Calculated properties

WS2, sheet, +1% biaxial strain in its plane by WC -> computed band gap Eg 0.00 eV
TiSi₄C₅ [R3m], 6 GPa by LDA -> directional harmonic mean hole mass ⟨1/mh*⟩⁻¹ 0.772 m₀